DFT results

## CaCuGe$_2$SiSr (Fmmm, #69), neutral Ca-on-Sr antisite, vs. pure elements, 24 atoms/cell
r2SCAN+D3(BJ) results
formation energy: 0.09 eV

## Ag4Cu (P4/nmm), (100) surface, 8.6 Å film
DFT-PBEsol results
calculated band gap: 0.00 eV